Computed values

Q: What does DFT (r2SCAN) give for diffusion of the pair of substitutional Ti and a vacancy on Ni sites along the (110) twin boundary in MnP-type NiSi (remark: not checked against measurements)?
A: The point-defect segregation energy from bulk NiSi (negative if exothermic) is -1.34 eV.